Simulation summary

We ran r2SCAN meta-GGA on an extra Ar atom in amorphous W2N (in one cell, at the most stable site, with nearby atoms W 2.63, N 2.65, N 2.70, N 2.70, N 2.77, N 2.80, N 2.85, W 3.04, W 3.09, W 3.26, W 3.30, W 3.32, W 3.33 Å away) (remark: a most stable site has a host atom moved to another place, and a lower one may have been missed; a learned potential made the glass) and found that its vibrational frequency of Ar in the fixed host (lowest of three modes) is 173 cm⁻¹, its vibrational frequency of Ar in the fixed host (middle of three modes) is 242 cm⁻¹ and its vibrational frequency of Ar in the fixed host (highest of three modes) is 272 cm⁻¹. We ran HSE06-D3(BJ)//r²SCAN+rVV10 on the reaction O-W(NtBu)2(NMe2)* → O-WH(NtBu)2* + MeN=CH2 (β-hydride elimination; following O-H* + W(NtBu)2(NMe2)2 → O-W(NtBu)2(NMe2)* + HNMe2; the grafted W is bonded to one O of the surface) on α-cristobalite SiO2(101) at a hydroxyl coverage of 4.9 nm⁻² (one OH per silanol Si) (1.63 nm² cell) and found that its theoretical gap of the thin slab with its surface states (before the step) is 5.09 eV, its highest occupied level of the slab (before the step, relative to vacuum) is -6.15 eV, its lowest unoccupied level of the slab (before the step, relative to vacuum) is -1.06 eV, its theoretical gap of the thin slab with its surface states (at the transition state) is 3.74 eV, its theoretical gap of the thin slab with its surface states (after the step, with any gaseous product gone) is 4.74 eV and its highest occupied level of the slab (after the step, with any gaseous product gone, relative to vacuum) is -6.79 eV. We ran PBEsol on HSE06 geometries on the complex formed by In replacing Hf and Zr replacing Hf (InHf–ZrHf) in m-HfO2 (charge 0, spin 1/2, about C1 symmetry, nucleus: Hf with 7 O at 2.07 to 2.18 Å, 2.07 Å from the atom with the most spin) and found that its net spin on the atom (in its Voronoi cell) is -0.012 electrons. We ran HSE06 on r²SCAN geometries on an In atom (bonded to 6 O; 3.91 Å from the defect) at interstitial H (charge +1; as a hydroxyl; nearest metals Zn at 2.5 Å, In at 2.7 Å, In at 2.8 Å, In at 2.8 Å and In at 3.4 Å) in amorphous multicomponent oxide with In, Ga and Zn cations in a mole ratio of 10:1:1 (remark: such values missed their lab check, which had only other elements; a learned potential made the glass) and found that its quadrupole coupling C_Q of ¹¹⁵In is -180 MHz. When N_O near the SiO2/Al0.25Ga0.75N polar-face interfaces (2.5 Å into the amorphous SiO2 from interface 2, the N face, (000-1), of Al0.25Ga0.75N against SiO2, at a site bonded to 2 Si) is calculated with HISS (remark: one site in one model; the same calculation in HSE06 missed its lab check), the effective correlation energy U (charge 0) is 1.17 eV. When a Ga atom (bonded to 4 O; to 5 O without the defect; 3.01 Å from the defect) at interstitial H (charge +1; as a hydroxyl; nearest metals In at 2.5 Å, Ga at 2.7 Å, In at 2.7 Å, In at 2.8 Å and Ga at 2.9 Å) in a-In-Ga-O (cation ratio In:Ga = 1:1) is calculated with r2SCAN meta-GGA (remark: such values missed their lab check; a learned potential made the glass; the sign means little, as η is near 1), the quadrupole coupling C_Q of ⁷¹Ga is 30.5 MHz and the field-gradient asymmetry η is 0.93. We ran r2SCAN meta-GGA on a suspended (110)-oriented film, 1.87 nm in thickness, of NTa [Fm-3m] (12 atomic layers) (remark: magnetic here, unlike the bulk, perhaps spuriously) and found that its largest atomic magnetic moment is 0.32 μB, its lowest atomic magnetic moment (negative if opposed to the largest) is -0.01 μB and its net sum of the atomic magnetic moments (per 24-atom cell) is 0.72 μB. We ran RPBE//rev-vdW-DF2 on the reaction MoCl5* → MoCl4* + Cl* on Mo/Si-terminated tetragonal MoSi2(110) and found that its activation barrier from the adsorbed reactant is 0.30 eV and its energy of the transition state relative to the gas-phase reactant is -3.51 eV. We ran r2SCAN meta-GGA on vacancy-mediated migration of Rh in B2Ti [P6/mmm] (on Ti's site, paired with a vacancy of Ti, rich limits set by the pure elements or spontaneous vacancies, ignoring other compounds) (remark: this method missed its lab check; may not be converged with the cell's size; diffusion in real samples may be far faster) and found that its activation energy of diffusion with equilibrium vacancies (Ti-rich) is 9.99 eV and its activation energy of diffusion with equilibrium vacancies (B-rich) is 6.62 eV. We ran RPBE on r²SCAN geometries on vacancy-mediated migration of Ge in NZr [Fm-3m] (on N's site, paired with a vacancy of N) (remark: the same calculation in r2SCAN missed its lab check) and found that its activation energy of diffusion at a fixed vacancy concentration is 3.06 eV. We ran r2SCAN meta-GGA on interstitial O (O_i) in B1 MgO (net spin 1 μB at charge +1 and 0 μB at charge 0) (remark: from an extrapolated curve; such values missed their lab check) and found that its relaxation energy (charge +1, from the geometry of charge 0) is 0.75 eV and its Huang Rhys factor (charge +1, from the geometry of charge 0) is 12. We ran optB86b-vdW on a bilayer of PtSSe (S-Pt-Se from the bottom) in AbC BcA stacking (sites lettered from the bottom, anions in capitals) (remark: not checked against measurements; sensitive to the choice of valence shells) and found that its energy relative to AbC AbC stacking is 49.15 meV per unit cell and its interlayer spacing between the facing atomic planes is 3.017 Å. We ran DFT (PBEsol) on W substitution for Al at the coincidence-lattice interface between Al3Sc(111) and O-terminated α-quartz SiO2(0001) (one solute atom per 0.87 nm², matched at 3:4 surface cells, rotated by 30°, SiO2 strained by 1.7% and 1.7%) (remark: the same calculation in r2SCAN missed its lab check; an idealized interface, with no sites tried inside the SiO2; the partner has distorted; a lower structure may exist; the conductor would break within itself first; the fracture surfaces are metastable; the bare oxygen-rich face may have a lower form) and found that its Rice-Wang change in the work of separation per solute atom (negative if embrittling) (solute on the Al3Sc fracture surface) is 0.23 eV. When the third transition state in the aqueous cleavage of the Si-O bond of Si(OH)F2-OH by HF2⁻ with NH4⁺ (3 further explicit waters, etchant at 1 mol/L, its parts already together, associative path; at this point: Si-O breaks) is calculated with ωB97M-V/SMD//B3LYP-D4, the Si-O Wiberg bond order (bond to the leaving group) is 0.09, the intrinsic atomic orbital charge on the central Si is 2.09 e and the intrinsic atomic orbital charge on the leaving O is -0.82 e. We ran harmonic transition-state theory on rev-vdW-DF2 on the elementary step AlClI2* + * → AlClI* + I* on NiAl(100) with Al termination (remark: this method missed its lab check on barriers; no saddle, as the path falls straight to the products) and found that its log10 of the forward rate constant in s⁻¹ (200 °C) is 12.9, its log10 of the forward rate constant in s⁻¹ (300 °C) is 12.8, its log10 of the forward rate constant in s⁻¹ (400 °C) is 12.8, its log10 of the backward rate constant in s⁻¹ (300 °C, per site at unit coverages) is 10.9 and its log10 of the reaction probability per collision from the gas (300 °C) is 0.0. When interstitial H (H_i) diffusion in N3Ta4 [I4/mmm] (no tunneling, in the fastest direction, within the (001) plane, under 1 bar of H2, as if the solution stayed dilute and no compound formed) is calculated with PBEsol + harmonic transition-state theory on rescaled r²SCAN geometries and vibrations (remark: not checked against measurements; beyond the dilute limit, so only a formal value), the log10 of the permeability in atoms/(m s) (100 °C) is -18.4, the log10 of the permeability in atoms/(m s) (400 °C) is -1.4 and the log10 of the permeability in atoms/(m s) (800 °C) is 6.4.